* Y_Ni in a-Ni₅₀Ta₅₀, mean across local environments, one per site: PBEsol on r2SCAN geometries (remark: the same calculation in r2SCAN missed its lab check; a learned potential made the glass; some hops differ from the host atom's; only 1 site gave a value; sites were chosen for an easy hop of the host's atom) activation energy of the vacancy hop relative to that of Ni itself (difference in barriers minus vacancy binding) -1.99 eV
* In_Ni in a-Ni₅₀Ta₅₀, mean across local environments, one per site: PBEsol on r2SCAN geometries (remark: the same calculation in r2SCAN missed its lab check; a learned potential made the glass; some hops end in hardly any well; only 1 site gave a value; sites were chosen for an easy hop of the host's atom) activation energy of the vacancy hop relative to that of Ni itself (difference in barriers minus vacancy binding) 0.59 eV